Formula, Symmetry, Theory, Theoretical band gap including spin-orbit coupling [eV]
NbCr2Pt8, Immm, DFT-r2SCAN, 0.00